First-principles data

MgCuSTe (Cc) by DFT-PBEsol (remark: doubtful: the cell and its end members may not have kept one structure) → ΔE_mix vs. I-42d Cu2STe and I-42d Mg2STe 81.41 meV/atom